Simulation summary

NiK₂Br₆ (#225) by r2SCAN+U+rVV10 => electric field gradient V_zz at K 0.00 ×10²¹ V/m², electric field gradient V_zz at Ni 0.00 ×10²¹ V/m², electric field gradient V_zz at Br 40.5 ×10²¹ V/m², asymmetry parameter of the electric field gradient at Br 0.00, absolute value of eQV_zz/h at the bromine nucleus 302 MHz, highest zero-field quadrupole resonance frequency of the Br nuclei 151 MHz
SnPd₄Y₃ (#6) by r2SCAN meta-GGA => E_f -0.87 eV/atom
Tl₃CdSr₄ (#139) by r2SCAN meta-GGA => spectral width of the indefinite-permittivity range 0.00 eV, average interband ε₂ between 800 and 2500 nm 27
NiBa₂O₄ (#139) by r2SCAN+U => plasma frequency 2.21 eV, rms band velocity at the Fermi level 2.42 ×10⁵ m/s, ρ_0λ product 29.5 ×10⁻¹⁶ Ω m², minimum plasma energy ħω_p 1.47 eV, Drude plasma energy (maximum over directions) 2.50 eV, product of resistivity and electron mean free path along the most favourable axis 26.7 ×10⁻¹⁶ Ω m²